Simulation summary

| crystal | symmetry | case | functional | remark | result | measured |
|---|---|---|---|---|---|---|
| TaIrGe | F-43m, No. 216 | lattice parameters set to TaIrSi values | HSE06 hybrid DFT | - | calculated smallest direct gap 2.500 eV | - |
| HfTeSe | C2/m, No. 12 | under an applied pressure of 2 GPa | rVV10 | without LO-TO splitting | highest zone-center phonon 199 cm⁻¹ | - |
| PdAgN2 | R-3m, No. 166 | - | r2SCAN meta-GGA | - | volume 12.6 Å³ per atom | - |
| zinc-blende indium phosphide | - | (110) in-plane biaxial strain of -2.25% | HSE06 hybrid DFT | - | calculated smallest direct gap 1.429 eV | unstrained InP (zinc blende, F-43m): band gap 1.34 eV (300 K) |
| ScZrW4 | F-43m | - | PET-OMAD-S (machine-learned potential) | without LO-TO splitting | highest zone-center phonon 263 cm⁻¹ | - |
| ordered Ga0.6Al0.4P0.4Sb0.6 | R3m, No. 160 | lattice parameters set to Ga3Al2As2Sb3 values | SevenNet-0 (machine-learned potential) | - | lowest optical phonon at the zone centre (negative if imaginary) 34.46 cm⁻¹ | - |
| barium hexafluorosilicate | R-3m, No. 166 | - | DFT-LDA | - | lowest optical phonon at the zone centre (negative if imaginary) -36.19 cm⁻¹ | - |
| Ga2InN2Sb | Cm | - | HSE12s | doubtful: it relaxed to a cell whose proportions differ from the given one's by over 8% | density of states within about 0.2 eV of the Fermi level 0.138 states/eV per atom | - |
| Hf2GaSb3 | P-4m2, No. 115 | - | HSE06 hybrid DFT | without LO-TO splitting | highest zone-center phonon 200 cm⁻¹ | - |
| ordered Cs0.5K0.5HCl2 | I422, No. 97 | - | r2SCAN meta-GGA | - | lowest optical phonon at the zone centre (negative if imaginary) 34.90 cm⁻¹ | - |
| PdZnF6 | R-3, No. 148 | - | r2SCAN meta-GGA | - | lowest optical phonon at the zone centre (negative if imaginary) 143.3 cm⁻¹; mean lattice thermal conductivity at 300 K 6.887 W/(m K); lattice thermal conductivity across the c axis at 300 K 5.957 W/(m K); lattice thermal conductivity along the c axis at 300 K 8.748 W/(m K); mean lattice thermal conductivity at 300 K with a single isotope of each element 6.931 W/(m K) | - |
| HfNb5N6 | P-6m2, No. 187 | - | r2SCAN meta-GGA | - | phonon-limited resistivity at 300 K 31.5 μΩ cm | - |